With HISS + one-dimensional multiphonon theory with HSE06 coupling, we obtain for aluminum-site copper in rhombohedral AlLaO₃ (M_tot = 1 μ_B at q = -1, M_tot = 0 μ_B at q = -2) (remark: such values missed their lab check badly, and real capture can be far faster) a σn (direct multiphonon, 300 K, q = -1) of 5.4e-17 cm².